## orthorhombic Nb2SeC (space group Imm2)
SevenNet-0 (machine-learned potential) results
remark: doubtful: it relaxed to a cell whose proportions differ from the given one's by over 8%
formation enthalpy: -0.42 eV per atom